Calculated properties

rev-vdW-DF2//r2SCAN+rVV10 predicts that initially bare Si(100), with buckled dimers (p(2×2)), after adsorbing 5.1 F per nm² (1.18 nm² cell) (remark: r2SCAN+rVV10 missed its lab check on level shifts) has a change in vacuum level on surface modification, aligned to the potential in the slab interior of 0.93 eV.

rev-vdW-DF2//r2SCAN+rVV10 predicts that initially bare HfO2(-111) (monoclinic phase), 5.3 O/nm² exchanged, 2 Cl in for every O out (surface area of 1.31 nm² per cell) (remark: a rebuilt layer, which a real surface needn't reach) has a change in vacuum level on surface modification, aligned to the potential in the slab interior of 2.07 eV.